Within BEEF-vdW against the same mixture relaxed again, PrNiSb2 (P4/nmm) (compare: mixture) is found to have a BEEF-vdW energy relative to the mixture of competing phases of -7 meV/atom.